First-principles data

Within DFT-HSE06, C on As's site next to interstitial H in CuAu-I ordered InGaAs2 in P-4m2 (an ordered alloy, in its lowest form at each charge) (remark: not checked against measurements) is found to have a relaxation volume (charge 0) of -10.3 Å³, a slope of the formation energy with tensile biaxial strain in the (001) plane (charge 0) of 22 meV/%, a slope of the formation energy with tensile strain under uniaxial stress along [100] of the tetragonal cell (charge 0, minimum over orientations) of -19 meV/% and a slope of the formation energy with tensile strain under uniaxial stress along [100] of the tetragonal cell (charge 0, maximum over orientations) of 40 meV/%.

Interstitial Ti in diamond-cubic Ge in Fd-3m (in the lowest form on its migration path) was studied in DFT-HSE06 (remark: the same calculation in r2SCAN missed its lab check), where its relaxation volume (charge +1, Fermi level at the valence band top) equals 13.0 Å³ and its relaxation volume (charge +1, Fermi level at the conduction band bottom) equals 21.2 Å³.

Within DFT-HSE06, a N vacancy in wurtzite gallium nitride (in its lowest form at each charge) (remark: not checked against measurements) is found to have a relaxation volume (charge +3, Fermi level at the valence band top) of 12.5 Å³, a relaxation volume (charge +3, Fermi level at the conduction band bottom) of 30.8 Å³, a slope of the formation energy with tensile biaxial strain in the (001) plane (charge +3, Fermi level at the valence band top) of -329 meV/% and a slope of the formation energy with tensile strain under uniaxial stress along [100] (charge +3, Fermi level at the valence band top) of -112 meV/%.

Within DFT-r2SCAN, an Al antisite on the Ir site in IrAl in #221 is found to have a relaxation volume (216-site supercell) of 2.7 Å³, a distance from the defect atom to the nearest Al atom of 2.64 Å and a Bader charge of the Al defect atom of 1.58 e.